| Compound | Space group | Method | Lowest optical phonon at the zone centre (negative if imaginary) [cm⁻¹] | Mean lattice thermal conductivity at 300 K [W/(m K)] | Lattice thermal conductivity across the c axis at 300 K [W/(m K)] | Lattice thermal conductivity along the c axis at 300 K [W/(m K)] | Mean lattice thermal conductivity at 300 K with a single isotope of each element [W/(m K)] |
|---|---|---|---|---|---|---|---|
| Al2Se2Te | I41md | r2SCAN | 49.45 | 3.747 | 3.692 | 3.857 | 3.824 |